Simulation summary

a single Pt adatom at an A step (with a square microfacet) of Hf(0001)
functional: transition-state theory on PBEsol
remark: the same calculation in r2SCAN+rVV10 missed its lab check on barriers
single-path hop rate of a step-attached adatom along the step foot at 25 °C: 5.1 s⁻¹
single-path hop rate of a step-attached adatom along the step foot at 100 °C: 1100 s⁻¹
single-path hop rate of a step-attached adatom along the step foot at 250 °C: 520000 s⁻¹
single-path hop rate of a step-attached adatom along the step foot at 400 °C: 1.6e+07 s⁻¹